Simulation summary

The band of the antisymmetric deformation of CH3 bonded to N (mixed with the antisymmetric deformation of CH3 bonded to C; 4 modes per cell) at the reacting site after the step O-H* + Mo(NtBu)2(NMe2)2 → O-Mo(NtBu)2(NMe2)* + HNMe2 on (101) surface of α-cristobalite SiO₂ with 4.9 Q³ silanols/nm² (lateral cell size 1.6 nm²) was studied in PBEsol (remark: not checked against measurements; the product may have lower forms; rough, from few k-points), where its infrared intensity (per cell, summed over both in-plane directions) equals 36 km/mol.
The band of the antisymmetric stretch of H bonded to two Si (one mode per cell) at the reacting site after the step SiH2Cl* → SiH* + HCl(g) (at two bonded surface atoms (Si-SiH2Cl and Si-H)) on otherwise hydrogen-covered silicon (110) face (lateral cell size 1.3 nm²) was studied in PBEsol (remark: not checked against measurements; the product may have lower forms; rough, from few k-points), where its infrared intensity (per cell, summed over both in-plane directions) equals 2200 km/mol.
The band of the symmetric C-H stretch of CH3 bonded to Si (the lower in wavenumber of 2 such; one mode per cell) at the reacting site after the step O-H* + SiMe2(NMe2)2 → O-SiMe2(NMe2)* + HNMe2 on hydroxylated monoclinic HfO₂(-111) with terminal and bridging OH densities of 2.3 and 2.3 nm⁻² respectively (lateral cell size 1.3 nm²) was studied in PBEsol (remark: not checked against measurements; the product may have lower forms), where its infrared intensity (per cell, field normal to the surface) equals 0.3 km/mol.
The band of the antisymmetric Mo-O stretch of O bonded to two Al and Mo (mixed with the bend of OH bonded to two Al; skeletal bend at Al bonded to six O; one mode per cell) at the reacting site after the step O-H* + O-MoF5* → (O)2MoF4* + HF (earlier: MoF6 binds at O-H and loses F as HF) on hydroxyl-terminated α-Al₂O₃(0001) (15.3 μ-OH/nm²) (lateral cell size 1.4 nm²) was studied in PBEsol (remark: not checked against measurements; the product may have lower forms; less sure, as it couples to atoms that were held; rough, from few k-points), where its infrared intensity (per cell, summed over both in-plane directions) equals 1600 km/mol.